Computed values

When PdTiSi2 (Pmn2_1, no. 31) is calculated with PET-OMat-S (machine-learned potential) (remark: without LO-TO splitting), the highest zone-center phonon frequency is 372 cm-1. When TaVCN (P31m, no. 157) is calculated with r2SCAN meta-GGA, the volume is 10.7 Å³/atom. We ran r2SCAN meta-GGA on Al2GaBN4 (I-4, no. 82) and found that its formation energy is -1.17 eV/atom. We ran SG4 on LuGeS (P4/nmm, no. 129) and found that its density of states within about 0.4 eV of the Fermi level is 0.311 states/eV per atom. Measurements on unstrained ZnSe (F-43m) find a thermal conductivity of 18 W/(m K) (polycrystal, CVD). When zinc-blende ZnSe (F-43m) (+1% biaxial strain in the (110) plane) is calculated with r2SCAN meta-GGA, the mean lattice thermal conductivity at 300 K is 18.67 W/(m K) and the mean lattice thermal conductivity at 300 K with a single isotope of each element is 19.84 W/(m K). When Pb4Hg2Se2TeS3 (C2) is calculated with WC, the computed smallest direct gap is 0.552 eV. When Al3RhRu2 (Cmmm, no. 65) is calculated with DFT (PBEsol), the lowest optical phonon at the zone centre (negative if imaginary) is 125.1 cm⁻¹. When NaRhTe2 (R-3m) is calculated with HSE06 hybrid DFT, the computed smallest direct gap is 1.339 eV.